optB88-vdW gives a neutral vacancy on the selenium sublattice (site 3 of 3) in triclinic ordered WS0.5Se1.5 in P-1, no. 2 (24-atom cell) a computed largest eigenvalue gap in the neighborhood of the Fermi level of 0.401 eV and a computed HOMO-LUMO energy gap ΔE_HL of 0.401 eV.